{"formula": "C14H15NOS", "sg": "Pc", "xc": "r2SCAN + SOC", "r2SCAN gap with SOC [eV]": 3.66}
{"formula": "FeNiRuGe", "sg": "F-43m", "xc": "r2SCAN", "mean atomic volume [Å^3/atom]": 12.6}
{"formula": "SrPdIn4", "sg": "Cmcm", "xc": "r2SCAN", "unscreened Drude ħω_p [eV]": 5.03, "unscreened plasma energy (minimum over polarisation directions) [eV]": 4.25, "lowest plasmon energy ħω_pl [eV]": 11.37, "plasmonic FOM (−Re ε/Im ε) at 633 nm": 0.84, "opaque-surface solar absorptance α_sol [%]": 28, "visible light transmission (VLT) through a 10 nm film [%]": 25}
{"formula": "Ca3(BO3)2", "sg": "Pnnm", "xc": "r2SCAN", "closest B–O contact distance [Å]": 1.38, "closest Ca–O contact distance [Å]": 2.30}
{"formula": "K2PuSbTe4", "sg": "P2/m", "xc": "r2SCAN+rVV10 shifted to the HSE06 gap", "refractive index along the b axis at 589 nm": 2.88, "index of refraction at 589 nm for light polarized perpendicular to the ab-plane": 2.89, "refractive index along the a axis at 589 nm": 3.54}
{"formula": "C9H5O5Re", "sg": "P-1", "xc": "r2SCAN+rVV10", "principal EFG component Vzz at the Re site [×10²¹ V/m²]": 9.18, "quadrupole asymmetry parameter for rhenium": 0.46, "absolute value of the nuclear quadrupole coupling constant of rhenium [MHz]": 430, "highest Re NQR frequency [MHz]": 124}
{"formula": "Ru2GeSi", "sg": "P4/mmm", "xc": "r2SCAN", "CIELAB lightness": 72, "CIELAB a*": 3, "CIELAB yellow-blue coordinate b*": -4, "metric chroma C*ab": 5}
{"formula": "La2MoC2", "sg": "Pnma", "xc": "r2SCAN", "CIELAB lightness": 70, "CIELAB a*": 5, "CIELAB yellow-blue coordinate b*": 2, "metric chroma C*ab": 5}
{"formula": "BiMnF5", "sg": "C2/c", "xc": "r2SCAN+U shifted to the HSE06 gap", "absorption threshold for vertical transitions at α = 1 μm⁻¹ [eV]": 4.45, "calculated offset of the absorption onset above the band gap [eV]": 0.27, "absorption threshold for vertical transitions at α = 10 μm⁻¹ [eV]": 6.07, "absorption coefficient at 589 nm from direct transitions [per μm]": 0.00, "ideal solar cell efficiency for a 0.5 μm thick absorber with direct absorption only [%]": 0.0}
{"formula": "Na3Al(PO4)2", "sg": "C2/m", "xc": "r2SCAN", "Pugh's ductility index (B/G)": 1.83, "longitudinal sound velocity [km/s]": 7.24, "transverse sound velocity [km/s]": 4.07, "Debye-averaged speed of sound [km/s]": 4.53, "Debye temperature (ΘD) [K]": 611, "κph,min [W/m·K]": 1.8}
{"formula": "BaFe2Si2O7", "sg": "P21/c", "xc": "r2SCAN+U", "average net Bader charge per Ba atom [e]": 1.69, "average net Bader charge per Fe atom [e]": 1.45, "average net Bader charge per Si atom [e]": 3.31, "average net Bader charge per O atom [e]": -1.60}
{"formula": "BiInNbO6", "sg": "P42nm", "xc": "r2SCAN", "E_f [eV/atom]": -1.95}